DFT results

| Compound | Symmetry | Functional | Formation energy [eV per atom] |
|---|---|---|---|
| Cs1 N2 V1 | Fd-3m, no. 227 | r2SCAN+rVV10 | -1.03 |
| As2 Ca1 In2 | P63/mmc, no. 194 | DFT-r2SCAN | -0.78 |
| Ag1 F3 Mg1 | Pnma, no. 62 | r2SCAN+rVV10 | -2.82 |
| Bi2 Cs2 O12 Rb1 Ta3 | Cm, no. 8 | r2SCAN+rVV10 | -2.44 |
| C4 S6 | P21/c, no. 14 | r2SCAN+rVV10 | 0.32 |
| Al1 Br6 La1 | Pnna, no. 52 | DFT-r2SCAN | -1.79 |
| Nb2 Se4 V1 | P21/m, no. 11 | DFT-r2SCAN | -1.02 |
| Al1 In1 Sb2 | P-4m2, no. 115 | r2SCAN+rVV10 | -0.21 |